Computed values

Crystal	Symmetry	System	Theory	Remark	Result	measured
HgCd2SeTe2	I-4m2	-	PET-OMat-S (machine-learned potential)	-	compression modulus 37 GPa	-
MgZn2O3	P63mc	-	DFT (PBEsol)	-	E_f -1.9 eV atom⁻¹	-
Ga8P3As3Sb2	Pm	-	DFT (r2SCAN)	-	unit cell dimension a 6.983 Å; cell length b 4.035 Å; c-axis lattice parameter 13.38 Å; density 5.006 g/cc; avg. NN distance rNN 2.422 Å; lattice parameter β (conventional cell) 100.0 degrees	-
tetragonal Nb4N3	-	-	SevenNet-0 (machine-learned potential)	-	average volume per atom 12 A^3/atom	-
NdRh3C	Pm-3m	-	DFT (PBEsol)	-	minimum optical phonon frequency ω_min at the Γ point (imaginary modes negative) 49.16 cm^-1	-
TaSiC2	P63mc	-	PET-OMAD-S (machine-learned potential)	-	compression modulus 203 GPa	-
GaAlAsSb	P3m1	-	PBEsol+D3(BJ)	-	average volume per atom 25 A^3/atom	-
Ta4CN	P312	-	PBE+rVV10L	-	calculated energy band gap 0.0 eV	-
Hg5SeTe4	I4/mmm	-	PET-OMAD-S (machine-learned potential)	-	average volume per atom 26 A^3/atom	-
InGa2P3	I-4m2	-	GLLB-SC	-	hole conductivity effective mass (directional harmonic mean) 0.229 mₑ	-
Sc2Ni2SnTe	R3m	-	DFT (PBEsol)	-	E_f -0.9 eV atom⁻¹	-
2H-SiC	-	-	DFT (r2SCAN)	-	VRH shear modulus G 202.4 GPa; aggregate Young's modulus Y (VRH) 468.5 GPa; c11 535.5 GPa; c12 106.0 GPa; c13 47.45 GPa	SiC (hexagonal (α), P63mc): shear modulus = 168.3 GPa (293 K); SiC (α, P63mc): Young's modulus = 466 GPa (ceramic, sintered, Hexoloy)
K2AgSbI6	Fm-3m	-	PET-OMat-S (machine-learned potential)	-	average volume per atom 44 A^3/atom	-
NbMoRh6	P-6m2	-	DFT (r2SCAN)	-	D(E) averaged from about 0.2 eV below to about 0.2 eV above EF 0.690 states/eV per atom	-
HfPtSe3Te	-	sheet, -0.8% biaxial strain in its plane	DFT (LDA)	doubtful	D(E) averaged from about 0.2 eV below to about 0.2 eV above EF 0.175 states/eV per atom	-
HfV4Si3	I4/mcm	-	DFT (PBEsol)	-	E_f -0.5 eV atom⁻¹	-